DFT results

- PtNiCo2 in #63: r2SCAN+DMFT at 600 K with a fixed double counting relative DMFT spectral weight of the magnetic ions at the poorer gap edge (taken as 0 for no gap or a gap set by a wide band) 0.00 %
- CoFeMg2Ge2 in #115: r²SCAN theoretical energy band gap 0.00 eV